DFT results

Calculations on Si-doped layered hexagonal Al₀.₆₇Sc₀.₃₃N with charge-compensating cation vacancies (Si on 18.8%, vacancies on 6.25% of cation sites), layers held flat (fully relaxed, single Al₂₀Sc₁₆Si₉N₄₈ SQS) with HSE06 on r²SCAN+rVV10 geometries (remark: this method missed its lab check) yield a calculated VBM–CBM gap (counting any defect levels) of 2.54 eV.

Calculations on the reaction Ru(EtCp)(dmpd) → C14H19Ru* + H* (by C-H scission; Ru(EtCp)(dmpd) = (2,4-dimethylpentadienyl)(ethylcyclopentadienyl)ruthenium) at a full inhibitor layer of trimethoxy(propyl)silane (bound by Si(nPr)(OMe)3 → SiC6H15O3* + ½ H2; 1.9 per nm²) on bare Ru(0001) (1.57 nm² cell, gas at 10 Pa) with transition-state theory on rev-vdW-DF2//r²SCAN+rVV10 (remark: not checked against measurements; a product has no bond to the surface, and might desorb; an unconfirmed saddle; assumes that the H is carried off; with estimated vibrations) yield a log10 of the net rate per site in s⁻¹ at 150 °C, ignoring competing reactions of -15.4, a log10 of the net rate per site in s⁻¹ at 250 °C, ignoring competing reactions of -12.7 and a log10 of the net rate per site in s⁻¹ at 350 °C, ignoring competing reactions of -10.8.